Computed values

monoclinic (P21/c) Hf0.5Zr0.5O2, stress-free, one quasi-random Hf16Zr16O64 cell; r2SCAN+rVV10; average Bader charge of Hf: 2.72 e; average Bader charge of Zr: 2.68 e; average Bader charge of O: -1.35 e